At the r²SCAN+rVV10 level, HgSbP (P3m1) shows a crystal density of 8.17 g/cc, a decomposition energy (negative if stable) of 122 meV per atom, a cohesive energy (E_coh) of 2.24 eV/atom and an electronic DOS g(E_F) of 0.26 per eV per atom. At the r2SCAN level, Y2TiN3 (#194) shows a magnetic moment of 0.00 μ_B/atom. According to r²SCAN+rVV10, CdZnInSbTe2 (#9) has a crystal density of 5.72 g/cc, a decomposition energy (negative if stable) of 35 meV per atom and a cohesive energy (E_coh) of 2.63 eV/atom. At the r2SCAN level, Ba2SrC6F5 (#156) shows a reflectance difference between polarizations at 633 nm of 73 points, an imaginary part of the interband dielectric function averaged over 800–2500 nm of 1.4, a ⟨σ_abs⟩/V over the 700–1350 nm band for a small sphere in H₂O of 40.8 μm² per μm³ and a ⟨σ_abs⟩/V over the 400–700 nm band for a small sphere in H₂O of 3.0 μm² per μm³. At the a learned potential, on a structure that the potential relaxed and DFT didn't level, Cs2NiO4 (#62) shows a MLIP-relaxed volume (no DFT relaxation) of 20.26 Å^3/atom, an energy of formation ΔE_f from a machine-learned interatomic potential at the geometry optimized with that potential rather than DFT of -0.926 eV/atom and an energy relative to competing phases from a machine-learning potential, on a geometry optimized with the potential but not with DFT of 254 meV per atom. According to r²SCAN with the coupling to phonons, VTc4Si3 (I4/mcm) (spin-orbit: if heavy) has a linear specific heat coefficient γ_el (r2SCAN, incl. any SOC correction) of 41.60 mJ/(mol K²). At the r²SCANh level, BiTaO4 (C2/c) shows a magnetic moment of 0.00 μ_B/atom. At the r2SCAN level, the (114) surface plane of HfZrAl6 (#139) shows a work function Φ of 4.06 eV. At the r²SCAN+rVV10 level, Li2ZnTe2 (#43) shows a modulus of rigidity of 15 GPa and a Young's modulus E of 38 GPa. At the r2SCAN level, Ni8Pt (#71) shows a crystal density of 10.95 g/cc, a decomposition energy (negative if stable) of 30 meV per atom, a cohesive energy (E_coh) of 4.75 eV/atom and an electronic DOS g(E_F) of 1.22 per eV per atom. At the r2SCAN level, Li2Ge2O5 (Imm2) shows a magnetic moment of 0.00 μ_B/atom. According to HSE06, HoTa3O6 (#182) (remark: 4f levels left out) has a computed E_g^dir of 2.45 eV.